DFT results

HfNF(ads) → HfF(ads) + N(ads) on HfN(100) (Hf/N termination)
functional: harmonic transition-state theory on r2SCAN+rVV10//rev-vdW-DF2
remark: the same calculation in rev-vdW-DF2 missed its lab check on barriers; the program warned about an electronic state; the saddle has no imaginary mode on a rigid slab
log10(k_rev/s⁻¹) at 300 °C, per site at unit coverages: 7.9

CH2CHCHCH2(ads) on Ir(111)
functional: rev-vdW-DF2
remark: this method missed its lab check on binding energies
harmonic Gibbs free energy of adsorption at 10 Pa and 200 °C: -0.98 eV
harmonic Gibbs free energy of adsorption at 10 Pa and 300 °C: -0.68 eV
harmonic Gibbs free energy of adsorption at 10 Pa and 400 °C: -0.39 eV

clean TiN (100) facet, reaction Ru(tmm)(CO)3 → Ru(tmm)(CO)2* + CO* (Ru(tmm)(CO)3 = tricarbonyl(trimethylenemethane)ruthenium) at a full inhibitor layer of pyrrole (bound by pyrrole → C4H4N* + ½ H2; 3.9 per nm²), less one molecule per cell,, 1.78 nm² periodic slab model
functional: r2SCAN+rVV10
remark: not checked against measurements; the inhibitors move aside, over an unknown barrier
final-state energy with products adsorbed, relative to reactants at infinite separation: 0.05 eV

iPrNH2 adsorbed on bare Cu(111), coverage 1.14 per nm², intact
functional: rev-vdW-DF2
shortest bond from adsorbate N to surface Cu: 2.11 angstrom

gaseous NBr2⁺, singlet, cation of: nitrogen dibromide
functional: r2SCAN-D4//ωB97X-D3(BJ)
ΔE_elec(triplet − singlet): 0.24 eV

wurtzite beryllium oxide [P63mc, hexagonal], oxygen monovacancy (V_O), N_defect = 1e20 cm^-3, charge state +2, free-carrier scattering omitted
functional: HSE06 (partly with r2SCAN force constants) + T-matrix and Boltzmann transport
remark: the same calculation in r2SCAN missed its lab check on dopants that give free carriers; the defect's scattering is probably a little low; a lower structure may have been missed; this charge state may not be the stable one
average inverse phonon lifetime due to defects at 3 THz: 1.8 ns⁻¹
average inverse phonon lifetime due to defects at 4 THz: 5.9 ns⁻¹
average inverse phonon lifetime due to defects at 6 THz: 34 ns⁻¹
average inverse phonon lifetime due to defects at 8 THz: 120 ns⁻¹
average inverse phonon lifetime due to defects at 12 THz: 150 ns⁻¹
average inverse phonon lifetime due to defects at 16 THz: 150 ns⁻¹

aqueous Si–O hydrolysis (cluster: Si(OH)F2-OSiH3, model for: SiO2, reagent: H2O, assisting species: H3PO4), extra explicit waters: 3, etchant: 1 M, mechanism: associative
functional: DLPNO-CCSD(T)/CBS//B3LYP-D4 plus ωB97M-V/SMD solvation
remark: this method missed its lab check
TS4 Gibbs energy ΔG referenced to the separate reactants at 25 °C (Si–O bond rupture): 73.1 kJ/mol
product-complex free energy at 25 °C, referenced to the free reactants: 47.6 kJ/mol

the gas-phase dissociative ionization e⁻ + AlMe2(OSiH3) → AlMe2 + SiH3O⁺ (rearranged) + 2 e⁻
functional: B2GP-PLYP-D3(BJ)//ωB97X-D3(BJ)
remark: not checked against measurements
thermodynamic threshold (T = 0 K): 12.07 eV

AlCl3 adsorbed on zinc-blende ZnS(110), with one H2S for each top Zn, a third of them split into SH and H, molecular adsorbate, areal density 0.82 nm⁻²
functional: r2SCAN+rVV10
remark: not checked against measurements; counts from the monomer, though the vapour can be largely dimers
adsorbate binding energy Eb (more negative = stronger binding): -1.61 eV

Cl-substituted θ-CuAl2(001) (Al-terminated, one Al → Cl, site depth 4.7 Å)
functional: BEEF-vdW on rescaled rev-vdW-DF2 geometries
remark: the same calculation in rev-vdW-DF2 missed its lab check on pure metals
incorporation energy of Cl in place of Al (Cl supplied by gaseous HCl minus ½ H2, displaced atom going to crystalline Al): 1.86 eV

wurtzite Al0.67Sc0.33N with Zn on 6.25% of the cation sites and compensating vacancies on 2.08% of the N sites, stress-free, one quasi-random Al29Sc16Zn3N47 cell
functional: r2SCAN+rVV10
Q_Bader(Al), mean: 2.49 e
Q_Bader(Sc), mean: 1.88 e
Q_Bader(Zn), mean: 1.00 e
Q_Bader(N), mean: -2.24 e

yttrium-doped Hf0.5Zr0.5O2 in the polar Pca2_1 phase, Y on 6.25% of cation sites with compensating V_O on 1.56% of O sites, film orientation (111), biaxial strain -2%, one Hf15Zr15Y2O63 SQS, switching path: uniform, via Pbcm, oxygen through the cation planes
functional: r2SCAN+rVV10
volume per cation site (TS): 32.57 Å^3
calculated electronic band gap (at the transition state): 3.81 eV

OH-terminated amorphous Al2O3 (7.2 OH nm⁻²), MoO2Cl2 adsorbed on a full inhibitor layer of acetic acid (bound by AcOH + OH* → C2H3O2* + H2O; 5.4 per nm²), less one molecule per cell,, 1.11 nm² periodic slab model
functional: transition-state theory on r2SCAN+rVV10
remark: not checked against measurements; one patch of a glass that a learned potential made; the reference layer relaxed to a lower form; the slab has a lower form; with estimated vibrations
Arrhenius activation energy for molecular desorption (400 °C): 1.17 eV
log10(ν_des / s⁻¹) for desorption of the intact molecule at 400 °C: 17.8
log10 of the rate constant for non-dissociative desorption in s⁻¹ at 250 °C: 6.6
log10 of the rate constant for non-dissociative desorption in s⁻¹ at 400 °C: 9.1
log10 of the rate constant for non-dissociative desorption in s⁻¹ at 550 °C: 10.7

gaseous [B(OiPr)3]2
functional: PBE0-D3(BJ)
coordination bond length B-O, central atom to ligand: 1.366 angstrom
q(B) of the central atom, IAO: 0.65 e
QTAIM atomic charge q(B) at the central atom: 2.38 e
intramolecular distance between the two central atoms: 3.625 angstrom

gaseous Se(OH)(OEt), name: ethoxo(hydroxo)selenium
functional: ωB97M-V without VV10//ωB97X-D3(BJ)
remark: not checked against measurements
static isotropic electronic polarizability α_iso: 9.54 Å^3

methylated a-SiO2 (SiOCH model) with 2.8 Si-CH3 and 1.4 OH per nm², H2O adsorbed on a full inhibitor layer of (dimethylamino)trimethylsilane (bound by SiMe3(NMe2) + H* → SiC3H9* + C2H7N; 0.7 per nm²), 1.45 nm² periodic slab model
functional: HSE06-D3(BJ)//r2SCAN+rVV10
remark: r2SCAN+rVV10 missed its lab check on layers' densities and losses; one patch of a glass that a learned potential made; the slab may have a lower form
E_ads of the molecule (negative = bound): -0.30 eV

amorphous Ga-Zn mixed oxide with a molar Ga-to-Zn ratio of 2:1, O atom (bonded to 2 Ga and 1 Zn at 1.86 to 2.00 Å), sample 1, generated by quenching, no defect introduced
functional: HSE06 on r2SCAN geometries
remark: such values missed their lab check; a learned potential made the glass
nuclear quadrupole coupling constant C_Q of ¹⁷O: 3.33 MHz

a-In–Ga–Zn–O with cation ratio In:Ga:Zn = 2:1:1, 12 O atoms (those within 4 Å of the defect) at interstitial H (charge -1; as H on metal; nearest metals In at 1.7 Å, In at 2.1 Å, Zn at 2.5 Å, In at 3.2 Å and In at 3.4 Å)
functional: r2SCAN
remark: not checked against measurements; a learned potential made the glass; usually not the lowest form at this charge; includes a lasting rearrangement of the glass; without the cell's charged background, about 0.2 eV higher per unit of positive charge
initial-state ⟨EB(defect) − EB(no defect)⟩ for the O 1s level of the same atoms: -0.04 eV

beta-silicon nitride, vanadium replacing silicon, under the most favourable growth conditions for the dopant, Δμ_V = -1.68 eV and Δμ_Si = -1.6 eV relative to the elemental phases
functional: r2SCAN with HSE06 band edges
remark: not checked against measurements
defect formation energy at the valence band maximum (q = +1): 0.09 eV
defect formation energy at the valence band maximum (q = 0): 1.71 eV
defect formation energy at the valence band maximum (q = -1): 4.75 eV
defect formation energy at the valence band maximum (q = -2): 9.98 eV
defect formation energy at mid-gap: 1.71 eV

gaseous ZnCl2(OMe2), name: dichloro(dimethyl ether)zinc
functional: ωB97X-D3(BJ)
zinc–chlorine distance (centre to ligand): 2.135 angstrom
zinc–oxygen distance: 2.083 angstrom
bond angle ∠(Cl–Zn–Cl): 150 degrees
θ(Cl–Zn–O): 105 degrees

indium antimonide-I, silicon replacing indium, under the most favourable growth conditions for the dopant, Δμ_Si = 0 eV and Δμ_In = -0.41 eV relative to the elemental phases
functional: r2SCAN+rVV10 with HSE06 band edges
remark: an unsure finite-size correction; not checked against measurements
defect formation energy at the valence band maximum (q = +1): 0.42 eV
defect formation energy at mid-gap: 0.60 eV

clean bixbyite Y2O3(111) surface, surface Y atom (bonded to 5 O, and to O of the adsorbate; 1.0 Å below the adsorbate-free surface's top heavy atom; one of 3 alike) beside reacted acetic acid (split into C2H3O2 (on Y) and H (on O)), adsorbate coverage of 0.52 per nm²
functional: r2SCAN ΔSCF on r2SCAN+rVV10 geometries
remark: its lab check passed, but had no case like this; its calibration, in a metal, may not carry over; other products may be lower; less sure for a transition metal in a compound
EB(Y 3d5/2) (adsorbate-free surface E_vac = 0, calibrated to one experimental line): 161.04 eV

gas-phase dissociative ionization e⁻ + Sn(OH)(dmap) → Sn(dmap) + OH⁺ + 2 e⁻, dmap: 1-dimethylamino-2-propoxo
functional: PBE0-D3(BJ)//ωB97X-D3(BJ)
remark: not checked against measurements
thermodynamic threshold (T = 0 K): 16.94 eV

octafluorocyclobutane adsorbed on bare rutile TiO2(110), molecular adsorbate, areal density 0.87 nm⁻²
functional: rev-vdW-DF2//r2SCAN+rVV10
remark: not checked against measurements; depends on the slab's thickness
adsorbate binding energy Eb (more negative = stronger binding): -0.44 eV

diamond cubic silicon [Fd-3m, cubic], carbon–fluorine defect pair (C(i)–F(i)), charge 0, spin 1/2, about Cs symmetry, nucleus: Si with 4 Si at 2.34 to 2.36 Å, 3.32 Å from the atom with the most spin, mean of 2 alike
functional: PBEsol on HSE06 geometries
remark: sensitive to the k-mesh; the isotropic part lacks core polarization
isotropic ²⁹Si hyperfine parameter A_iso: -18.2 MHz
²⁹Si anisotropic hyperfine parameter b (with A∥ = a + 2b): -3.85 MHz

gas-phase ion-pair formation e⁻ + Cr(acac)3 → Cr(acac)2⁺ + acac⁻ + e⁻, acac: acetylacetonato
functional: ωB97M-V//ωB97X-D3(BJ)
remark: not checked against measurements
thermodynamic threshold (T = 0 K): 7.13 eV

undoped tetragonal Hf0.5Zr0.5O2 (P42/nmc) with charge-uncompensated vacancies on 1.56% of O sites, film constrained in plane to the (111) net of the polar phase, biaxially strained by -2%, own lowest-energy orientation, alloy modeled by one Hf16Zr16O63 SQS
functional: r2SCAN+rVV10
remark: not checked against measurements; the tetragonal cell is distorted, and is tetragonal only on average
⟨ε∞⟩: 4.98

oxidation of the Si–Ge linkage in the SiGe model compound SiH2F–GeH3 with AcOOH in H2O, extra explicit H2O: 3, etchant: 1 mol/L, reaction type: multistep oxidation
functional: r2SCAN-D4/SMD//B3LYP-D4
remark: this method missed its lab check; ωB97M-V's barriers for Ge and SiGe are far above those from measured etch rates
overall free-energy barrier ΔG‡ (25 °C, largest climb from the reactants or any earlier minimum): 30.4 kJ/mol
log10 of the Eyring rate constant per bond (s⁻¹) at 25 °C and 1 M etchant: 7.5

O-site vacancy in amorphous quaternary In–Ga–Zn–O, In:Ga:Zn = 1:1:2, 162-atom cell, configuration 1, Fermi energy at the conduction band edge, ½O2 reference
functional: HSE06 (relaxed in HSE06)
remark: a learned potential made the glass; not checked against measurements; corrected for the glass's own relaxation
E_f + Em (lowest formation energy, long-range migration barrier), q = +2: 3.75 eV

clean (110) facet of Mo, reaction Mo(PhEt)2 → C16H19Mo* + H* (by C-H scission; Mo(PhEt)2 = bis(ethylbenzene)molybdenum) at a full inhibitor layer of pyridine (bound by pyridine → C5H4N* + ½ H2; 4.6 per nm²), lateral cell area 1.54 nm², under 10 Pa of gas
functional: transition-state theory on r2SCAN+rVV10
remark: not checked against measurements; with estimated vibrations
Ea(from adsorbed state, 250 °C) in the Arrhenius rate law: 1.68 eV
lg(A/s⁻¹) for the forward reaction of the adsorbed reactant, T = 250 °C: 12.5
log10 of the surface reaction rate constant relative to the adsorbed state, k in s⁻¹, T = 250 °C: -3.7
log10(k_rev/s⁻¹) at 250 °C: 7.5

C2H2 adsorbed on monolayer MoS2 (freestanding), molecular adsorbate, areal density 0.72 nm⁻²
functional: r2SCAN+rVV10
adsorption-induced vacuum level shift: -0.04 eV

gas-phase reaction S(NEt2)2 → SH(NEt2) + EtN=CHMe
functional: PBE0-D3(BJ)
imaginary frequency of the transition state (absolute value): 505 cm-1
C···H separation in the TS structure for the bond undergoing scission: 1.301 angstrom
S···N separation in the TS structure for the bond undergoing scission: 2.380 angstrom
d(S-H) of the forming bond in the transition state: 1.693 angstrom